At the r2SCAN+rVV10 level, layered hexagonal phase of ZnO with a magnesium cation fraction of 16.7%, constrained to stay flat (clamped to the wurtzite phase's (0001) plane at -1% biaxial strain, one quasi-random Zn40Mg8O48 cell) shows a volume per cation site of 21.05 Å³, a c/a ratio of 1.484 and a mean in-plane stress (positive if tensile) of -21.9 GPa.
According to CCSD(T)//ωB97X-D3(BJ), the gas-phase dissociative ionization e⁻ + WO2(NMe2) → WO(NMe2)⁺ + O + 2 e⁻ (remark: not checked against measurements; a ground state's spin is unsure) has a thermochemical threshold energy at 0 K of 14.66 eV.